PBEsol on HSE06 geometries gives Ti on Hf's site in HfO2 (space group Pca21) (charge +2, spin 1, about C1 symmetry, nucleus: Ti with 7 O at 1.91 to 2.25 Å, part of the defect, 2.25 Å from the atom with the most spin) (remark: not checked against measurements; a lower, rearranged state exists; the electron may be partly the host's own) a ⁴⁷Ti quadrupolar coupling constant of 29.2 MHz.

r2SCAN + one-dimensional multiphonon theory with HSE06 coupling predicts that interstitial C in monoclinic ZrO2 (space group P21/c) (net spin 0 μB at charge +4 and 1 μB at charge +3, in a metastable form at charge +3) (remark: one charge is never the lowest (negative U); from an extrapolated curve; other routes probably dominate; near or past the s-wave limit, so it only shows fast capture; such values missed their lab check badly, and real capture can be far faster) has an electron capture cross-section σ_n at 300 K via direct multiphonon emission, defect charge q = +4 before capture of 1e-13 cm².

r2SCAN with half a core hole predicts that an O atom (neighbours Ga at 1.80 Å (which has 4 O), Ga at 1.86 Å (4 O), In at 2.50 Å (6 O)) in In-Ga-Zn oxide (amorphous, 1:4:1 metal atomic ratio) (quenched, defect-free, sample ID 1, 1 eV broadening applied, energy calibrant: measured ZnO peak) (remark: not checked against measurements; a learned potential made the glass) has a maximum cross-section σ_max of the 1st of 3 O K-edge absorption peaks of 0.92 Mb, a peak absorption cross section at the oxygen K edge (2nd peak out of 3) of 1.30 Mb and a σ_peak (O K-edge XAS, peak 3 of 3) of 0.39 Mb.

HISS predicts that Mo on Al's site in alpha-Al2O3 (space group R-3c) (net spin 1 μB at charge +2 and 2 μB at charge +1) has a total mass-weighted distortion ΔQ (+2/+1) of 1.20 amu^½ Å and a maximum ionic displacement between the +2 and +1 charge states of 0.13 angstrom.

r2SCAN+rVV10 gives the reaction Ca-O + H2 → Ca-H + H-O of one molecule with one Ca-O bond in CaMgSi₂O₆ with an amorphous structure (calcium–oxygen bond of 2.33 Å taken as representative, attacked calcium with 8 O neighbours, leaving oxygen bonded to 1 Si, 1 Mg and 2 Ca at 84°, 91° and 140° to the bond) (remark: barely checked against measurements; a learned potential made the glass; other bonds change too; probably about 0.2 eV too low, to judge by coupled cluster on molecules; the search is unsure in glasses with a metal; includes the molecule's move from another atom, where it may react more easily) an activation barrier ΔE‡ referenced to the molecule's most stable precursor state at the bond of 1.50 eV.

HSE06 gives tetragonal (P42/nmc) HfO2 with Al on 12.5% of the cation sites and Mo on 6.25% of the cation sites (stress-free, one quasi-random Hf26Al4Mo2O64 cell) (remark: not checked against measurements; the tetragonal cell is distorted, and is tetragonal only on average) a direction-averaged optical permittivity of 4.39.

RPBE predicts that an isolated Fe atom adsorbed at the B-type ledge of Au(111) (triangular microfacet geometry) (remark: the same calculation in r2SCAN+rVV10 missed its lab check on metal adatoms) has an energy change on adsorbing a free atom at the step's foot (negative if bound) of -3.112 eV.

r2SCAN+rVV10 gives adsorbed Mg cluster of size n = 5 on Ir(111) (without surface reaction) (remark: this method missed its lab check) a flat-lying to heaped or upright conversion energy of 1.34 eV.

LAK on r2SCAN geometries predicts that C-doped BP (F-43m, 3.12% of B sites substituted, 1.3×10²¹ cm⁻³) (periodically doped with neutral impurities, r2SCAN cell parameters from before doping, excluding SOC) (remark: not checked against measurements) has a host-core-aligned shift of the valence band maximum (VBM) with doping of -0.078 eV, a spectral weight retained by the valence band edge of 98 %, a proportion of the VBM wavefunction residing on C of 1.1 %, a conduction-band shift ΔE_c relative to the undoped crystal, aligned at the host cores of -0.130 eV, a spectral weight retained by the conduction band edge of 93 % and a CBM weight on C of 4.2 %.

r2SCAN+rVV10 gives the etch step (*N)(*O)2SiF + HF(g) + H2O(g) → (*N)(*O)SiF2 + *OH + H2O(g) (HF breaking the Si-O back bond, with H2O as the proton's relay) on amorphous Si2N2O with 1.7 NH2, 3.4 OH and 3.4 NH per nm² (at the Si that starts bonded to F at 1.59, O at 1.62, O at 1.62 and N at 1.70 Å, whose 1.62 Å bond breaks, 1.18 nm² cell) (remark: its edge-sharing tetrahedra may be unusually reactive; one patch of a glass that a learned potential made; one site of one small amorphous model; the surface is metastable, as it has a lower form) a vibrational zero-point energy of the separated products relative to that of the separated reactants of 0.10 eV.

rev-vdW-DF2//r2SCAN+rVV10 gives the etch step (*Si)2(*SiCl)SiCl + H(g) → (*Si)(*SiCl)SiHCl + *Si• (H• breaking the Si-Si back bond) on dimer-reconstructed Si(100)-(2×1) surface with each dimer atom capped by one Cl (1.18 nm² supercell) (remark: not checked against measurements) a binding energy of the reactant on the surface before reaction (negative if bound) of -0.07 eV and a ΔE_rxn (separated reactants → product) of -0.98 eV.

optB86b-vdW on r2SCAN geometries predicts that diffusion of interstitial Cr in TaB₂ (tantalum diboride) (space group No. 191) (remark: not checked against measurements) has a migration barrier within the (001) plane of 2.21 eV, a migration barrier in all three dimensions of 2.90 eV, a highest saddle-point energy along the Cr diffusion path relative to bulk Cr of 8.61 eV, a relative energy of the true interstitial configuration, referenced to the most stable configuration with the atom on a host site of 1.60 eV and an activation energy for migration as a true interstitial, with no stop on a host atom's site of 0.61 eV.

rev-vdW-DF2 predicts that an ordered monolayer of the aminosilane C16H37NSi (O-H* + R-SiMe2(NMe2) → O-SiMe2R* + HNMe2, R = dodecyl) on hydroxylated wurtzite ZnO(0001), with 5.6 bridging OH per nm² (2.22 molecules/nm², 2 per cell) (remark: the polar slab has an unscreened field) has a number of gauche defects in the tails of 0 per cell, an average number of bonds anchoring the adsorbate to the surface of 1 per molecule and a mean d(Si_mol–O_surf) of 1.65 angstrom.

HSE06 predicts that Ca-doped wurtzite ZnS with Ca on 41.7% of cation sites (cell and ions relaxed to zero stress, one Zn₂₈Ca₂₀S₄₈ SQS cell, single ferroelectric domain) (remark: not checked against measurements) has a stiffness matrix element C11 of 64 GPa, a stiffness matrix element C12 of 41 GPa, a stiffness matrix element C13 of 38 GPa, a stiffness matrix element C33 of 55 GPa and a stiffness matrix element C44 of 19 GPa.

r2SCAN predicts that interstitial H near the interface of HfSiO4 on Si(001) (0.6 Å into the Si from interface 1, the upper (001) face of Si against HfSiO4, bonded to 1 O at charge +1, bonded to 2 Hf at charge -1, Fermi level at the VBM of Si, against H2 molecules) (remark: one site in one model; not checked against measurements) has an E^f (q = 0) of 1.43 eV.

r2SCAN on r2SCAN+rVV10 geometries gives the reaction Ge-S + HCl → Ge-Cl + H-S of one molecule with one Ge-S bond in GeS₂ with an amorphous structure (minimum over the sampled bonds of this type) (remark: the same calculation in r2SCAN+rVV10 missed its lab check on reaction energies; a learned potential made the glass; includes a settling of the glass itself) a reaction energy relative to the gas-phase molecule and the pristine glass (negative = exothermic) of -0.98 eV.

RPBE ΔSCF on r2SCAN+rVV10 geometries predicts that a Zn atom (bonded to 2 C, and to Ru of the surface) of intact adsorbed ZnMe2 on Ru(0001) slab with an ordered (2×2) overlayer of O adatoms in threefold hcp positions (¼ monolayer) (surface coverage 0.99 nm⁻²) (remark: not checked against measurements; at best metastable, as a reacted form is lower) has a core-level Zn 2p3/2 binding-energy shift (relative to Zn bonded to 2 C in gaseous ZnMe2, after adding the adsorbate-free surface's work function) of -2.26 eV.

r2SCAN on HSE06 geometries predicts that the N-Hf pair (N_O–Hf_Si) in alpha-quartz silicon(IV) oxide (space group No. 154) (charge +2, spin 1/2, about C1 symmetry, nucleus: O with 1 Si at 1.63 Å and 1 Hf at 1.91 Å, 2.74 Å from the atom with the most spin) (remark: in a test radical the isotropic part was over 25% off the all-electron value) has a ¹⁷O hyperfine coupling (A_xx + A_yy + A_zz)/3 of -7.85 MHz and a uniaxial hyperfine constant b of the oxygen-17 nucleus (A∥ = a + 2b) of -3.80 MHz.

HSE06 predicts that an O vacancy (charge +1; the missing O was bonded to 2 Ga and 2 Zn; nearest metals Ga at 1.8 Å, Zn at 2.0 Å, Zn at 2.2 Å, Ga at 2.3 Å and Ga at 3.2 Å) in amorphous Ga-Zn oxide (Ga:Zn = 5:1) (remark: not checked against measurements; a learned potential made the glass) has an E_q − ½(E_(q−1) + E_(q+1)) (> 0: charge state q never stable) of 0.96 eV.

r2SCAN predicts that an As interstitial (Asᵢ) in ordered ZnSe₀.₂₅S₀.₇₅ (space group No. 215) (alloy with an ordered atomic arrangement) (remark: the guest may have taken a host atom's site) has an arsenic Bader net charge at a total defect charge of +3 of 0.85 e.

ωB97M-V/SMD//B3LYP-D4 predicts that the second transition state in the aqueous cleavage of the Sn-N bond of Sn(OH)3-NHSn(OH)3 (a cluster model of the oxidised surface of a nitride of Sn) by H2O2 (keeping its O-O bond) (3 further explicit waters, etchant at 1 mol/L, a path on which the metal first binds the new group; at this point: Sn-N breaks and H transfer) has a Sn–N(leaving group) Wiberg bond index of 0.08, an intrinsic atomic orbital (IAO) charge on the Sn center of 1.93 e and a leaving N atom charge (IAO) of -0.98 e.

ωB97M-V/SMD//B3LYP-D4 gives cleavage of the Ta–O bond by the oxygen atom of NH₂OH in a TaO(OH)₂-OTaO(OH)₂ cluster representing Ta₂O₅ in water (with 3 extra explicit water molecules and 1 M etchant, route where the new group first attaches to the metal) (remark: this method missed its lab check; the metal has fewer neighbors than in many solids, so may react far more easily than its film; the metal may hold too few waters; ωB97M-V's barriers on metals are below measured ones; forms with a further bridge, which can be much lower, were left out) a ΔG‡(25 °C, largest rise from reactants or any earlier minimum) of 63.1 kJ/mol and a log10 of the Eyring rate constant per bond (s⁻¹) at 25 °C and 1 M etchant of 1.7.

RPBE//rev-vdW-DF2 gives the reaction Si₂Cl₆* → SiCl₂SiCl₃* + Cl* on Si-terminated IrSi(011) (axes b < a < c) precovered with 10.2 P per nm² (supercell area of 1.57 nm²) (remark: the saddle has no imaginary mode on a rigid slab; DFT didn't follow the whole path) a transition-state level on the energy profile, with the gas-phase reactant as zero of 1.60 eV.

rev-vdW-DF2 predicts that an ordered monolayer of the amine C8H19N (R-NH2 → RNH2*, R = octyl) on clean aluminum (111) surface (3.63 molecules/nm², 1 per cell) (remark: this kind of calculation missed its lab check) has a d_SAM (top uncoated-surface atom to top adsorbate atom, excl. H) of 8.8 angstrom.